First-principles data

crystal & symmetry & case & functional & result \\
\hline
monoclinic AuCu$_{7}$Sn$_{8}$ & P2/m, no. 10 & V$_{\mathrm{Cu}}^{0}$ (site 4 of 5), 32-atom cell, chemical potentials of the pure elements & PET-OMat-S (machine-learned potential) & E$_{f}$ 0.56 eV \\
triclinic Pd$_{13}$B$_{2}$ & P$\bar{1}$, no. 2 & Pt$_{\mathrm{Pd}}$ (site 6 of 7), 1/26 substitution & r2SCAN-L & density of states within about 0.4 eV of the Fermi energy 1.014 states/eV per atom \\